First-principles data

crystal, space group, method, remark, E_form [eV atom⁻¹]
HfTe3, P21/m, r2SCAN+D3(BJ)-ATM, -, -0.7
tetragonal InCuNi₂, No. 123, HSE, doubtful: it includes the strain energy of another functional's geometry, -0.1